DFT results

Compound & Space group & System & Method & ΔE$_f$ [eV] \\
\hline
triclinic Ga$_3$In$_2$P$_4$Sb & P1 & neutral phosphorus vacancy (site 2 of 4), 30-atom cell, from the pure elements & r2SCAN+rVV10 & 3.12 \\